{"formula": "thermal ALD of Ru on Ru(0001) from Ru(tmm)(CO)3, then CH3CH(CH3)OH", "case": "doses: 10 Pa for 2 s then 100 Pa for 10 s, with 5 s purges, tmm: trimethylenemethane", "xc": "a mean-field microkinetic model on optB88-vdW//rev-vdW-DF2 (worse than guessing on published processes)", "remark": "this model missed its lab check; the model has no sink for the precursor's carbon, so any that stays limits growth; no growth of Ru, with solid C favoured; that may be false, as this functional puts deposition too far uphill", "net Ru growth per cycle (100 °C) [atoms/nm²]": 0.00, "net Ru growth per cycle (200 °C) [atoms/nm²]": 0.00}